Computed values

When Si substituting for Ge in beta-Ge3N4 (space group P63/m) (1 in 12) is calculated with PBEsol, the calculated widest band gap in the vicinity of the Fermi level is 2.022 eV and the calculated energy gap between occupied and unoccupied states is 2.022 eV.

We ran LDA on a neutral S vacancy (V_S) (site 3 of 4) in hexagonal TaW₂MoS₈ (space group P6̄m2) (36-site supercell) and found that its density of states within about 0.4 eV of the Fermi energy is 0.192 states/eV per atom.